With PBEsol, we obtain for the band of the N-C stretch of CH3 bonded to N (mixed with the C-C stretch of CH3 bonded to C; the lower in wavenumber of 2 such; 2 modes per cell) at the reacting site before the step O-H* + O-Hf(NEtMe)3* → (O)2Hf(NEtMe)2* + HNEtMe (earlier: Hf(NEtMe)4 binds at O-H and loses NEtMe as HNEtMe) on amorphous SiO2 with 4.1 OH/nm² (lateral cell size 1.5 nm²) (remark: not checked against measurements; one small patch, and a learned potential made the glass; rough, from few k-points) an infrared intensity (per cell, summed over both in-plane directions) of 86 km/mol. With rev-vdW-DF2, we obtain for the band of the Ge-H stretch of GeH bonded to Ge and two Si (one mode per cell) at the reacting site after the step SbH3(g) → SbH2* + H* (at the two atoms of one dimer (bare Ge and bare Ge)) on H/Si(001)-(2×1) (fully covered apart from the reacting sites) (lateral cell size 2.4 nm²) (remark: not checked against measurements; the product may have lower forms) an infrared intensity (per cell, field normal to the surface) of 20 km/mol.